* 4H-SiC [P6$_{3}$mc], point defect W$_\text{Si}$, 1×10²⁰ cm⁻³ neutral defects on silicon k sites in 4H, 2 unpaired spins each, averaged over crystal directions: r2SCAN + T-matrix and Boltzmann transport (remark: this method missed its lab check; leaves out scattering by the defect's spin or reorientation) κ$_{lat}$(200 K) 180 W m-1 K-1, κ$_{lat}$(400 K) 110 W m-1 K-1, κ$_{lat}$(600 K) 81.1 W m-1 K-1